Computed values

r²SCAN predicts that an ordered alloy with In substituting for 1 of 16 Cu atoms in Cu (No. 225) (Cu₁₅In, no net charge, symmetry Im-3m, stretched along [110], other stresses zero) has a bond length d of the most stretched Cu–Cu pair at a tensile strain of 10% of 2.850 angstrom.